First-principles data

h-BN [P63/mmc], O on N's site next to O on N's site, at the measured lattice, charge -1, C1 symmetry, atom: the defect's O with the longer distance to its nearest B, with 2 B as neighbours / DFT (r2SCAN) / bond angle B-O-B: 101 degrees